Simulation summary

Formula; Symmetry; System; Functional; Remark; Result
silicon carbide; F-43m; P_C at the Si core of the 30° Shockley partial dislocation, Burgers vector 1/6⟨112⟩, line along ⟨110⟩, glide plane (111), core structure: glide set, with its core atoms paired along the line, one defect per 12.3 Å of line; DFT (r2SCAN); -; "nearest-neighbour distance of P in the bulk, charge state +1 2.15 Å; Löwdin charge of P in the bulk, charge state +1 -0.09 e"
the reaction HfH(NH2)CpCl* → HfHCpCl* + NH2* on Hf/N-terminated HfN(100); -; -; r²SCAN+rVV10//rev-vdW-DF2; the same calculation in rev-vdW-DF2 missed its lab check; activation barrier relative to the adsorbed reactant 0.91 eV